{"compound": "Rb2K3InI6", "space_group": "C2/m", "method": "r2SCAN+rVV10", "theoretical minimum vertical band gap in the presence of SOC [eV]": 3.24}
{"compound": "EuCd2", "space_group": "Imma", "method": "r2SCAN", "largest magnetic moment from the spin density integrated over an atomic sphere [Bohr magnetons]": 6.92}
{"compound": "NaLi2NpS4", "space_group": "I-4m2", "method": "r2SCAN", "mean atomic volume [A^3/atom]": 20}
{"compound": "Ag1 Ba1 Bi1 S3", "space_group": "P2₁/m, monoclinic", "method": "r2SCAN+rVV10 shifted to the HSE06 gap", "theoretical offset of the absorption onset above the band gap [eV]": 0.64, "optical absorption edge at 10 μm⁻¹ (direct transitions only) [eV]": 3.18, "α at 589 nm (direct transitions only) [per μm]": 0.35, "photovoltaic efficiency limit of a 0.5 μm film from direct optical transitions [%]": 11.6}
{"compound": "C₈H₄N₄S₂", "space_group": "P2₁/c, monoclinic", "method": "r2SCAN+rVV10", "hole effective mass at 13° from [10−1] [m_0]": 1.6, "mh at 28° to the (100) plane normal [m_0]": 3.0, "effective hole mass parallel to b [m_0]": 3.0}
{"compound": "Ge2 Ni1 Zr1", "space_group": "P4/nmm, tetragonal", "method": "r2SCAN", "small-sphere absorption in water over the 400–700 nm range [μm²/μm³]": 14, "small-sphere absorption in water over the 700–1350 nm range [μm²/μm³]": 4.9}
{"compound": "Al3 Pd1 Sc4", "space_group": "P4/mmm, tetragonal", "method": "r2SCAN", "imaginary part of the dielectric constant due to interband transitions at 0.5 eV": 21, "imaginary part of the dielectric constant due to interband transitions at 0.75 eV": 35, "imaginary part of the dielectric constant due to interband transitions at 1 eV": 30, "imaginary part of the dielectric constant due to interband transitions at 1.25 eV": 30, "imaginary part of the dielectric constant due to interband transitions at 1.5 eV": 28, "imaginary part of the dielectric constant due to interband transitions at 2 eV": 23}
{"compound": "Cr2 Mg1 O10 P2", "space_group": "P1, triclinic", "method": "r2SCAN+U", "Pugh's ratio B/G": 1.73, "speed of sound (longitudinal) [km/s]": 7.77, "speed of sound (transverse waves) [km/s]": 4.44, "Debye velocity [km/s]": 4.93, "Debye temperature [K]": 660, "minimum phonon thermal conductivity [W/mK]": 1.9}